Simulation summary

formula	symmetry	functional	result
Y2MgZn4Ga3	P-4m2	r2SCAN	interband ε2 (3 eV) 18; interband ε2 (5 eV) 7.2
rhombohedral Li₈PuS₆	R3̄, no. 148	r2SCAN	calculated band gap 0.83 eV